Crystal, Space group, Case, Method, Remark, Result
TiN (titanium mononitride), Fm-3m, "Ta dopant on a Ti site, chemical potentials bounded by the elemental phases or spontaneous vacancy formation, competing compounds not considered", r2SCAN, not checked against measurements, "solution energy of Ta under Ti-rich conditions, relative to bulk Ta 0.81 eV; solution energy of Ta under N-rich conditions, relative to bulk Ta -1.41 eV"
Ta2N (ditantalum nitride), P-31m, "Ni dopant on a N site, lowest-energy inequivalent site, rich limits bounded by the elemental phases or spontaneous vacancy formation, competing compounds not considered", RPBE on r2SCAN geometries, not checked against measurements, "solution energy of Ni under Ta-rich conditions, relative to bulk Ni 2.40 eV; solution energy of Ni under N-rich conditions, relative to bulk Ni 4.75 eV"
added Cu atom in hydrogenated amorphous silicon carbide with 42% H (SiC:H), -, "-1 charge state, Fermi level at the middle of the gap, averaged over supercells using the most stable site in each", r2SCAN, not checked against measurements; the glass is a bond-switching model, solution energy relative to bulk Cu 1.68 eV; E_sol vs. isolated Cu atom -2.22 eV
TaC (tantalum monocarbide), Fm-3m, Al dopant on a Ta site, optB86b-vdW on r2SCAN geometries, not checked against measurements, dissolution energy of Al with elemental bulk Al and Ta as reference states 1.62 eV
amorphous SrTiO3 with one added Cu atom, -, "+2 charge state, Fermi level at the middle of the gap, averaged over supercells using the most stable site in each", HSE06 on r2SCAN geometries, not checked against measurements; a learned potential made the glass, E_sol vs. isolated Cu atom -2.73 eV
porous OSG (SiCOH) with CH3/Si = 2/3 (Si27C18O45H54 cell), -, "one He atom, most stable site in a single supercell, center 2.83 Å from the nearest unperturbed host atom, shortest guest–host distance d(He–H) = 2.83 Å", rev-vdW-DF2 on r2SCAN+rVV10 geometries, not checked against measurements; the glass is a bond-switching model, "binding energy of the dissolved species in the host (free gas as zero, negative if bound) -0.04 eV"
Ta2O5 in non-crystalline form, -, "one N2 molecule, most stable site in a single supercell, center 2.46 Å from the nearest unperturbed host atom, shortest guest–host distance d(N–O) = 2.53 Å", r2SCAN on r2SCAN+rVV10 geometries, not checked against measurements; a learned potential made the glass, "binding energy of the dissolved species in the host (free gas as zero, negative if bound) 0.58 eV"
TiSi2 (titanium disilicide), Fddd, interstitial Ta, optB86b-vdW on r2SCAN geometries, "not checked against measurements; a lower, disordered structure isn't counted; it pushes an atom of Ti off its site", solution energy of Ta relative to bulk Ta 2.81 eV